Computed values

## KCo2Hg9 (space group P6/mmm), +2% uniaxial strain along [1-100], other dimensions held
PBE results
net magnetic moment: 0.2 μB per atom

## Ba2RuTaO6 (space group P4/mmm), +2.4% biaxial strain in the (001) plane
PBEsol results
net magnetic moment: 0.1 μB per atom

## zinc-blende MnTe, at 3 GPa
PW91 results
net magnetic moment: 2.4 μB per atom

## intermetallic GdNi$_{9}$Zn$_{2}$ (space group R-3m)
PBE+U results
net magnetic moment: 0.3 μB per atom

## ordered MnS$_{0.5}$Te$_{0.5}$ (space group R-3m)
WC results
net magnetic moment: 0.0 μB per atom

## intermetallic MnFe$_{3}$ (space group P4/mmm)
PBE results
net magnetic moment: 1.9 μB per atom

## Sr3CaCr4O12 (space group Pm)
r2SCAN results
net magnetic moment: 0.0 μB per atom

## cubic double perovskite Ba$_{2}$CdOsO$_{6}$
WC results
net magnetic moment: 0.2 μB per atom

## CoNbSi$_{2}$ (cobalt niobium silicide) (space group Pmmm), with the lattice vectors of CoVSi$_{2}$
r2SCAN results
net magnetic moment: 0.0 μB per atom

## HfNbCrN$_{3}$ (hafnium niobium chromium nitride) (space group P3m1), uniaxial strain ε = -1% along [0001]
AM05 results
net magnetic moment: 0.4 μB per atom

## ordered NiHf$_{0.5}$Ti$_{0.5}$O$_{3}$ (space group R3), ε$_{biax}$ = -1.6% in the (0001) plane
LDA+U results
net magnetic moment: 0.4 μB per atom

## MnGeO$_{3}$ ilmenite, at 10 GPa
LAK results
net magnetic moment: 0.0 μB per atom

## intermetallic CoPtPdRu (space group Pmmm), with the lattice vectors of CoPtPdNi
LDA results
net magnetic moment: 0.4 μB per atom

## NiAs-type CrSb (space group P6$_{3}$/mmc)
WC results
net magnetic moment: 1.3 μB per atom

## intermetallic Ni$_{3}$Au (space group Imm2), ε$_{biax}$ = +1.5% in the (010) plane
LDA results
net magnetic moment: 0.4 μB per atom
experiment: unstrained Ni0.75Au0.25 (alloy, Fm-3m): saturation moment per atom 0.32 μB (quenched solid solution, from saturation magnetisation extrapolated to 0 K)

## SrFeZrTiO6 (space group F-43m)
PBE results
net magnetic moment: 0.4 μB per atom